Computed values

compound & space group & case & theory & remark & IP [eV] \\
\hline
trigonal GaB$_{2}$P$_{2}$Sb (11$\bar{2}$0) & P3m1 & film thickness 9.0 Å & DFT-LDA & - & 5.08 \\
rhombohedral antimony phosphide & R3m & two-dimensional crystal, 1 monolayer & rVV10 & doubtful & 5.31 \\
BaZnTiSe$_{4}$ & - & slab model of the (100) surface, ~12 Å thick, indexed on the ordered crystal's axes, outermost Se replaced by Te & WC & - & 5.66 \\
rhombohedral ordered Mg$_{0.2}$Hg$_{0.6}$Zn$_{0.2}$Te (11$\bar{2}$0) & R3m & film thickness 6.8 Å & DFT (PBEsol) & - & 5.08 \\
ScSb$_{3}$Se$_{4}$Te$_{2}$ & - & two-dimensional crystal & r2SCAN meta-GGA & doubtful & 5.85 \\
Ag2TlAsS4 & I222 & (010) surface, 6.8 Å film & r2SCAN meta-GGA & - & 5.50 \\
tetragonal Ga$_{2}$GeS (110) & I$\bar{4}$2d & film thickness 15.8 Å & HSEsol & - & 5.33 \\
As1 Br6 K1 Li2(10$\bar{1}$0) & R$\bar{3}$ & 7.7 Å film & DFT (PBEsol) & - & 6.38 \\
TiS$_{2}$I$_{2}$ & - & two-dimensional crystal & vdW-DF-C09 & - & 5.70 \\
TlNbOBr4 & C2 & sheet, 2 layers & HSE06 hybrid DFT & - & 7.14 \\
tetragonal ordered In$_{0.5}$Ga$_{0.5}$As (100) & P$\bar{4}$m2 & film thickness 6.2 Å & r²SCAN+D3(BJ)-ATM & - & 5.04 \\
Rb2K2BeAs2 & R-3m & (11-20) surface, 11.4 Å film & DFT (PBEsol) & - & 2.63 \\
zinc-blende beryllium polonide (110) & - & film thickness 8.2 Å & TASK & - & 5.02 \\
orthorhombic Ca$_{3}$FeN$_{3}$ (001) & Cmcm & film thickness 7.4 Å & r2SCAN meta-GGA & - & 3.09 \\
rhombohedral CdGaAsS (11$\bar{2}$0) & R3m & film thickness 8.1 Å & MS-B86bl & - & 5.46 \\
triclinic AlIn$_{2}$Se$_{3}$ & P1 & two-dimensional crystal, 1 monolayer & r²SCAN+rVV10 & - & 6.22 \\